DFT (LDA) run on Mg+Sn co-substituted rocksalt GaN (cation-site fractions: 4.17% Mg, 4.17% Sn), fully relaxed, single Ga₄₄Mg₂Sn₂N₄₈ SQS (remark: the same calculation in r2SCAN+rVV10 missed its lab check) finished: energy difference from the wurtzite phase, E − E_wurtzite = 796.1 meV per formula unit
DD-r2SCAN run on monoclinic ZrO2 [P21/c], Ga on Zr's site, net spin 1 μB at charge 0 and 0 μB at charge -1 (remark: the same atoms are lower as another defect; from an extrapolated curve; such barriers missed their lab check, and real ones can be far lower) finished: Marcus activation energy for electron capture by the defect in charge state 0 = 2.01 eV
DFT (r2SCAN) run on diamond-cubic germanium, Al-S pair (AlGe–SGe), at the measured lattice, charge +1, atom: Ge with 3 Ge at 2.43 to 2.46 Å and 1 Al at 2.45 Å, 2.5 Å from the defect finished: QTAIM atomic charge of Ge in the ground state = -0.49 e, change in Ge Bader charge relative to the perfect crystal = -0.49 e
RPBE//r2SCAN+rVV10 run on originally adsorbate-free amorphous Al₂O₃ following oxygen-to-fluorine exchange (5.4 O removed per nm², 2 F added per O removed), in-plane supercell area: 1.11 nm2 (remark: a rebuilt layer, which a real surface needn't reach; one patch of a glass that a learned potential made; the slab may be too thin) finished: vacuum level shift relative to the unmodified surface, referenced to the electrostatic potential deep in the slab = 1.67 eV
TASK run on In_Hf defect near the interface between amorphous HfO₂ and the amorphous In₃GaZn₂O₈ beneath it, interface 1, depth 2.1 Å into a-HfO₂, 8 oxygen neighbors (remark: one site in one model; one charge is only metastable; involves a charge at which the stack's own anions bond to each other; the same calculation in HSE06 missed its lab check) finished: Et − Ev (+1/-1), a-In₃GaZn₂O₈ = -0.13 eV
binary-encounter-Bethe (BEB) theory on G0W0 levels//ωB97X-D3(BJ) run on gaseous Zr(MeCp)Me, name: methyl(methylcyclopentadienyl)zirconium (remark: not checked against measurements) finished: total electron ionization cross section at 8 eV = 0.938 Å², total electron ionization cross section at 10 eV = 2.38 Å², total electron ionization cross section at 12 eV = 4.11 Å², total electron ionization cross section at 15 eV = 7.18 Å², total electron ionization cross section at 20 eV = 12.5 Å², total electron ionization cross section at 30 eV = 19.6 Å²
rev-vdW-DF2//r2SCAN+rVV10 run on initially bare α-MoO3(010), after replacing 0.8 O per nm² by S, reaction O(surface) + H2S(g) → S(surface) + H2O(g), in-plane supercell area: 1.29 nm2 (remark: not checked against measurements; the slab may be too thin) finished: average ΔE of reaction over the coverage range from zero to the present coverage = -0.14 eV
transition-state theory on r2SCAN+rVV10 run on amorphous SiBCN with 8 at.% H (Si₂₈B₂₄N₅₄C₈H₁₀ model), one NO molecule, at one cell's bottleneck, in a ring of 2 Si, 5 B, 2 C and 5 N atoms, centred 1.23 Å from the nearest atom of the undisturbed glass, closest contact O to H 1.81 Å (remark: not checked against measurements; the glass is a bond-switching model; the search can miss sites where the gas takes an electron or reacts; for the intact gas, which may also react with the glass; uncertain by an order of magnitude or more; a real film may be far more permeable) finished: log₁₀ gas permeability in mol·m/(m²·s·Pa), that cell, dilute limit, 200 °C = -31.1, log₁₀ gas permeability in mol·m/(m²·s·Pa), that cell, dilute limit, 400 °C = -26.5
PW6B95-D3(BJ)//ωB97X-D3(BJ) run on gas-phase reaction Ru(chd)(CO)2 + Si(OH)(NH2)3 → RuH(OSi(NH2)3)(chd)(CO)2, second reactant: a molecular model of a silanol on nitride; surface modeled: silicon nitride; chd: 1,3-cyclohexadiene (remark: not checked against measurements; the new group bends back onto the metal, which a surface may not allow) finished: heat of reaction ΔH at 298 K = -54.3 kJ mol⁻¹
HSE06 on r2SCAN geometries run on amorphous phase of In-Ga-Zn-O with 3:1:2 cation stoichiometry, In atom (bonded to 6 O; 3.87 Å from the defect) at interstitial H (charge -1; as H on metal; nearest metals Zn at 1.6 Å, Zn at 1.8 Å, Zn at 3.0 Å, Zn at 3.6 Å and Ga at 3.7 Å) (remark: such values missed their lab check, which had only other elements; a learned potential made the glass; usually not the lowest form at this charge; includes a lasting rearrangement of the glass) finished: ¹¹⁵In quadrupole coupling C_Q (eQV_zz/h) = 184 MHz
PW6B95-D3(BJ)//ωB97X-D3(BJ) run on HfCl₃ + GeH₃Cl abstraction channel of the gas-phase HfCl₄ + GeH₃ reaction (remark: the same calculation in ωB97M-V missed its lab check on transition metals' reaction enthalpies; strong spin-orbit coupling is left out) finished: heat of reaction ΔH at 298 K = 89.7 kJ mol⁻¹
transition-state theory on RPBE//r2SCAN+rVV10 run on α-cristobalite SiO2(101) with 2.4 OSiMe3 and 2.4 OH per nm², etch step (*O)Si(CH3)3 + HF(g) + H2O(g) → *OH + H2O(g) + SiF(CH3)3(g) (HF breaking the last Si-O back bond, with H2O as the proton's relay), 1.63 nm² cell (remark: r2SCAN+rVV10 missed its lab check on barriers) finished: lg(k/s⁻¹) at 25 °C, reactant already adsorbed = -17.6, lg(k/s⁻¹) at 250 °C, reactant already adsorbed = -5.0, lg(k/s⁻¹) at 600 °C, reactant already adsorbed = 1.6